First-principles data

silicon dangling bond with two N neighbors and one O neighbor, near the interface between Si(001) and Si₄O₅N₂ (1.9 Å into the amorphous Si4O5N2 from interface 1, total charge 0, reaction: Si• + H2S → Si-SH + H) was studied in LC-ωPBE (remark: one path at one site in one model; not checked against measurements), where its EIS relative to neutral DB + H₂S(g) equals 0.10 eV, its ΔETS vs. DB⁰ + H₂S(g) equals 0.77 eV and its ΔEFS vs. DB⁰ + H₂S(g) equals 0.63 eV.